{"formula": "PbSi7C8", "sg": "P3m1", "case": "at 16 GPa", "xc": "LDA", "lattice constant a [Å]": 3.066, "lattice constant c [Å]": 20.28, "density [g/cm³]": 5.028, "mean distance to the nearest neighbour [Å]": 1.851, "shortest distance from C to its first shell of neighbours [Å]": 1.786, "longest distance from C to its first shell of neighbours [Å]": 1.871}
{"formula": "Ga4SeS3", "sg": "P3m1", "case": "+1% biaxial strain in the (0001) plane", "xc": "r2SCAN+D3(BJ)", "remark": "doubtful", "mean electron effective mass [m_e]": 0.52}
{"formula": "In3PAs2", "sg": "Pmm2", "case": "+1% biaxial strain in the (001) plane", "xc": "MACE-MPA-0 (machine-learned potential)", "energy relative to the unstrained cell [meV/atom]": 1.095, "mean in-plane stress, positive in tension [GPa]": 0.610}
{"formula": "TiBiRu2O6", "sg": "R3", "xc": "PBEsol", "volume [Å³/atom]": 11.5}